First-principles data

Q: What does PBEsol give for Sr on the La site in lanthanum bismuth oxide (La3BiO6) in R-3 (1 in 12)?
A: The unit-cell edge length a is 10.20 Å, the c lattice constant is 11.79 Å, the avg. dopant–NN distance (6 neighbors) is 2.523 Å and the ΔV/V (per-atom volumes) is -0.272 %.

Task: estimate the r2SCAN result for a neutral Ge-on-Ir antisite (4-fold site) in yttrium iridium germanide (Y4Ir7Ge6) in Im-3m (34-atom cell).
Answer: average outward breathing displacement of the defect's nearest neighbours 0.170 Å and largest host-atom relaxation distance 0.171 Å

Task: estimate the HSE06 result for Mn on the Ti site in titanium disilicide in C2/c (1 in 10).
Answer: density of electronic states g(E) within roughly 0.4 eV on either side of the Fermi level 0.211 states/eV per atom, spin polarisation near the Fermi level -0.06 %, total spin moment ms of the cell 3.848 μB and highest spin magnetic moment among all atomic sites 3.613 μB

Q: What does rVV10 give for Ga on the S site (site 3 of 8) in AsS2 in P2_1 (1 in 16)?
A: The substitution energy is 0.72 eV.

Task: estimate the PBEsol result for hafnium zirconium chromium nitride (HfZr2CrN4) in I-4m2.
Answer: density of electronic states g(E) within roughly 0.4 eV on either side of the Fermi level 0.393 states/eV per atom, spin polarisation near the Fermi level 26.46 % and highest spin magnetic moment among all atomic sites 2.519 μB

Task: estimate the mBEEF result for the Ca-Pd-Ag compound Ca4PdAg in P4/mcc (remark: doubtful: it includes the strain energy of another functional's geometry).
Answer: ΔEf -0.40 eV/atom

Task: estimate the PBEsol result for the (110) surface of Y2ZnIn in P4/mmm (7.6 Å film).
Answer: density of electronic states g(E) within roughly 0.2 eV on either side of the Fermi level 0.879 states/eV per atom

Q: What does r2SCAN give for the (110) surface of ScHfIrCo in F-43m (4.5 Å film)?
A: The magnetization M is 0.10 Bohr magnetons per atom.

Task: estimate the PBEsol result for the Zr-Ag-Al compound ZrAgAl in I4mm.
Answer: ΔEf -0.31 eV/atom

Task: estimate the PBEsol result for magnesium gold antimonide (MgAuSb) in I-4m2 (under -2% of biaxial strain in the (001) plane).
Answer: unit-cell edge length a 4.470 Å and c lattice constant 6.621 Å

Task: estimate the GAM result for Si on the O site in strontium ruthenium oxide (SrRu2O6) in P-31m (5.56% Si) (remark: doubtful: a missing or small moment may come from starting with too little spin, or none).
Answer: total spin moment ms of the cell 0.000 μB and highest spin magnetic moment among all atomic sites 0.001 μB

Q: What does r2SCAN give for a neutral Au vacancy (next to 2 Ag and 6 In) in Au-Ag-In compound Au2AgIn2 in Pmmn (30-atom cell, from the pure elements)?
A: The formation enthalpy is 1.07 eV.

Q: What does PET-OMAD-S (machine-learned potential) give for a neutral Ba vacancy in Ba2Pt6SnGe in C2/m (30-atom cell, from the pure elements)?
A: The formation enthalpy is 4.34 eV.

Q: What does r2SCAN give for a (1 0 0) slab of Sr-Mg-Ag compound SrMg2Ag4 in I4/mmm (3.6 Å film)?
A: The surface energy is 0.98 J/m^2.

Q: What does r²SCAN+D3(BJ) give for a (1 0 0) slab of magnesium copper zinc selenide (MgCuZn2Se4) in I-42m (8.4 Å film) (remark: doubtful: it includes the strain energy of another functional's geometry)?
A: The surface energy is 1.06 J/m^2.

Q: What does HSE06 give for the (010) surface of Cu2HgSiS3Se in Cm (11.6 Å film)?
A: The surface energy is 0.39 J/m^2.

Q: What does r²SCAN0 give for indium gallium phosphide (InGa4P5) in R3m?
A: The theoretical largest energy gap near the Fermi level is 2.882 eV and the theoretical gap between the highest occupied and lowest unoccupied levels is 2.882 eV.

Q: What does BEEF-vdW give for a (0 1 0) slab of Ta-Nb-Ru compound Ta2Nb3Ru in Cmmm (20.4 Å film) (remark: doubtful: it includes the strain energy of another functional's geometry)?
A: The surface energy is 2.44 J/m^2.

Task: estimate the PET-OMat-S (machine-learned potential) result for a (10-10) slab of Sc-Ag-In compound Sc3AgIn2 in P-3m1 (12.8 Å film).
Answer: surface energy 1.07 J/m^2

Task: estimate the EAM (force field) result for a (0001) slab of Ti-Ta-Mo compound Ti2TaMo2 in R-3m (9.2 Å film).
Answer: surface energy 1.71 J/m^2

Task: estimate the HSE06 result for a (11-20) slab of Ta-W-Mo compound TaW4Mo in P-3m1 (11.2 Å film).
Answer: work function φ 4.81 eV

Task: estimate the GAM result for a neutral Pd vacancy (next to 10 Co and 2 Pd) in Co-Pd compound Co5Pd3 in I4/mmm (32-atom cell, Pd-rich) (remark: doubtful: it includes the strain energy of another functional's geometry).
Answer: formation enthalpy 2.01 eV

Q: What does r2SCAN give for BaPtP2 in P2/m?
A: The unit-cell edge length a is 4.581 Å, the lattice constant b is 3.920 Å and the c lattice constant is 5.283 Å.

Q: What does r2SCAN give for a (0 1 0) slab of gadolinium disilicate in P2_1/c (11.0 Å film)?
A: The surface energy is 1.11 J/m^2.